First-principles data

Cu1 S1 Se2 Sr1 Y1 in Cmcm, #63 by DFT-r2SCAN → root-mean-square displacement of Sr along one axis at 0 K 0.047 Å, root-mean-square displacement of Y along one axis at 0 K 0.040 Å, root-mean-square displacement of Cu along one axis at 0 K 0.052 Å, root-mean-square displacement of Se along one axis at 0 K 0.042 Å, root-mean-square displacement of S along one axis at 0 K 0.050 Å
P1 Sb1 Sn1 Zn1 in Cc, #9 by r2SCAN+rVV10 and r2SCAN → elastic tensor component C44 45.3 GPa, elastic tensor component C55 45.4 GPa, elastic tensor component C66 23.2 GPa, elastic tensor component C15 0.1 GPa, elastic tensor component C25 0.1 GPa, elastic tensor component C35 0.0 GPa
spinel Ho2CdS4 by r2SCAN and r2SCAN+rVV10 → maximum polar LO phonon wavenumber 329 cm⁻¹
6H-TlNiF3, at T = 300 K by r2SCAN+U → force from third-order IFCs as % of that from second-order IFCs at classical thermal displacements 21, four-phonon percentage of the total scattering rate of heat-carrying phonons 16, percentage of κ_lat carried by phonon coherences 28
Ca3NbN3 in Cmcm, at 300 K by DFT-r2SCAN → force from third-order IFCs as % of that from second-order IFCs at classical thermal displacements 15, four-phonon percentage of the total scattering rate of heat-carrying phonons 10, percentage of κ_lat carried by phonon coherences 5
Al1 Sb1 in F-43m, #216, at T = 600 K by r2SCAN+rVV10 → lattice thermal conductivity κL 23 W/(m·K), isotope-pure lattice thermal conductivity (LTC) 23 W/(m·K), lattice thermal conductivity of a polycrystal with 100 nm grains 9.9 W/(m·K), lattice thermal diffusivity (D_lat) 17 mm²/s, isochoric heat capacity per unit volume 1.38 MJ/(m³ K), mode-heat-capacity-weighted average anharmonic linewidth as a percentage of frequency 0.62
Br4 Cs2 I2 Pd1 in I4/mmm, #139 by r2SCAN+SOC (remark: The undoped crystal's own electrons and holes change the coefficient by 10 μV/K or more up to 10¹⁹ per cm³ at 600 K and up to 10²⁰ at 900 K, and the second set's often at heavier doping and lower temperature too. Those values, of which some even have their sign reversed, hang on the gap, and on giving electrons and holes the same relaxation time. r2SCAN usually makes a gap too narrow. HSE06 gives these bands a gap of 1.02 eV) → intrinsic electron or hole concentration at 300 K 3.6e+15 per cm³, intrinsic electron or hole concentration at 600 K 9.5e+17 per cm³, intrinsic electron or hole concentration at 900 K 8.9e+18 per cm³
Ag2 S2 Sn1 Te2 Zn1 in Fmm2, #42, at T = 300 K by r2SCAN+rVV10 → median group velocity vg of the heat carriers in the direction of maximum thermal conductivity 1.2 km/s, median lifetime of phonons carrying heat along the best-conducting direction 4.5 ps